Calculations on the band of the umbrella of CH3 bonded to Si (2 modes per cell) at the reacting site after the step O-H* + SiMe3(OMe) → O-SiMe2(OMe)* + CH4 on amorphous SiO2 with 4.1 OH per nm² (1.5 nm² cell) with rev-vdW-DF2 (remark: such values missed their lab check in r2SCAN+rVV10; one small patch, and a learned potential made the glass; the product may have lower forms) yield an intensity-weighted band centre (harmonic) of 1253 1/cm.